DFT results

CaGa2(SeO3)4 (space group No. 2) was studied in r²SCAN, where its stiffness coefficient c11 equals 151 GPa, its stiffness coefficient c12 equals 43.1 GPa, its stiffness coefficient c13 equals 44.5 GPa, its stiffness coefficient c22 equals 87.4 GPa, its stiffness coefficient c23 equals 43.5 GPa and its stiffness coefficient c33 equals 101 GPa.
SrLa3In2 (space group Pmm2) was studied in r²SCAN, where its stiffness coefficient c44 equals 19.8 GPa, its stiffness coefficient c55 equals 18.1 GPa and its stiffness coefficient c66 equals 23.5 GPa.
Within r²SCAN, Sc2Nb3Ge3 (space group Amm2) is found to have a stiffness coefficient c11 of 292 GPa, a stiffness coefficient c12 of 51.9 GPa, a stiffness coefficient c13 of 60.6 GPa, a stiffness coefficient c22 of 261 GPa, a stiffness coefficient c23 of 102 GPa and a stiffness coefficient c33 of 279 GPa.
Within r²SCAN, Ba2Ag4Au3In (space group No. 115) is found to have a stiffness coefficient c11 of 69.4 GPa, a stiffness coefficient c12 of 43.6 GPa, a stiffness coefficient c13 of 58.5 GPa, a stiffness coefficient c33 of 88.0 GPa, a stiffness coefficient c44 of 13.4 GPa and a stiffness coefficient c66 of 13.3 GPa.
Within r2SCAN+U, CoGeO3 (space group C2/c) is found to have a stiffness coefficient c11 of 224 GPa, a stiffness coefficient c12 of 92.8 GPa, a stiffness coefficient c13 of 90.6 GPa, a stiffness coefficient c22 of 193 GPa, a stiffness coefficient c23 of 113 GPa and a stiffness coefficient c33 of 259 GPa.
EuMn2Sb2 (space group No. 164) was studied in r2SCAN+rVV10, where its stiffness coefficient c11 equals 88.0 GPa, its stiffness coefficient c12 equals 29.3 GPa, its stiffness coefficient c13 equals 27.8 GPa, its stiffness coefficient c33 equals 78.4 GPa, its stiffness coefficient c44 equals 31.2 GPa and its stiffness coefficient c14 equals 10.6 GPa.
Within r²SCAN, Ca2Pd2Ag3 (space group No. 12) is found to have a stiffness coefficient c11 of 103 GPa, a stiffness coefficient c12 of 57.5 GPa, a stiffness coefficient c13 of 56.1 GPa, a stiffness coefficient c22 of 96.1 GPa, a stiffness coefficient c23 of 63.0 GPa and a stiffness coefficient c33 of 94.4 GPa.
Within r2SCAN+rVV10, ordered Sr0.5Ca0.5S (space group No. 129) is found to have a stiffness coefficient c11 of 107 GPa, a stiffness coefficient c12 of 45.9 GPa, a stiffness coefficient c13 of 20.5 GPa, a stiffness coefficient c33 of 134 GPa, a stiffness coefficient c44 of 30.8 GPa and a stiffness coefficient c66 of 56.2 GPa.
CH2ClHgN5 (space group No. 14) was studied in r2SCAN+rVV10, where its stiffness coefficient c11 equals 84.8 GPa, its stiffness coefficient c12 equals 29.9 GPa, its stiffness coefficient c13 equals 53.7 GPa, its stiffness coefficient c22 equals 33.5 GPa, its stiffness coefficient c23 equals 30.4 GPa and its stiffness coefficient c33 equals 76.0 GPa.
Within r²SCAN, TiNi5Al2 (space group No. 139) is found to have a stiffness coefficient c11 of 276 GPa, a stiffness coefficient c12 of 124 GPa, a stiffness coefficient c13 of 174 GPa, a stiffness coefficient c33 of 230 GPa, a stiffness coefficient c44 of 143 GPa and a stiffness coefficient c66 of 119 GPa.
distorted inverse spinel LiCuVO4 was studied in r²SCAN, where its stiffness coefficient c11 equals 223 GPa, its stiffness coefficient c12 equals 80.1 GPa, its stiffness coefficient c13 equals 71.9 GPa, its stiffness coefficient c22 equals 266 GPa, its stiffness coefficient c23 equals 76.4 GPa and its stiffness coefficient c33 equals 95.6 GPa.
Pd13Ge2 (space group P-1) was studied in r²SCAN, where its stiffness coefficient c24 equals -10.9 GPa, its stiffness coefficient c25 equals 7.0 GPa, its stiffness coefficient c26 equals 10.3 GPa, its stiffness coefficient c34 equals -6.0 GPa, its stiffness coefficient c35 equals -24.5 GPa and its stiffness coefficient c36 equals 9.7 GPa.
C8H12N2O3 (space group No. 2) was studied in r2SCAN+rVV10, where its stiffness coefficient c45 equals -3.0 GPa, its stiffness coefficient c46 equals -2.3 GPa and its stiffness coefficient c56 equals 1.0 GPa.
Within r2SCAN+rVV10, Ba2Cu2S3 (space group No. 12) is found to have a stiffness coefficient c11 of 66.6 GPa, a stiffness coefficient c12 of 37.2 GPa, a stiffness coefficient c13 of 35.5 GPa, a stiffness coefficient c22 of 123 GPa, a stiffness coefficient c23 of 24.9 GPa and a stiffness coefficient c33 of 79.4 GPa.
CsMgAuS2 (space group No. 67) was studied in r2SCAN+rVV10, where its stiffness coefficient c44 equals 18.7 GPa, its stiffness coefficient c55 equals 13.2 GPa and its stiffness coefficient c66 equals 7.4 GPa.
Within r²SCAN, Ba3In2(PO4)4 (space group P21/c) is found to have a stiffness coefficient c44 of 28.5 GPa, a stiffness coefficient c55 of 45.0 GPa, a stiffness coefficient c66 of 57.0 GPa, a stiffness coefficient c15 of 3.5 GPa, a stiffness coefficient c25 of 8.0 GPa and a stiffness coefficient c35 of 0.8 GPa.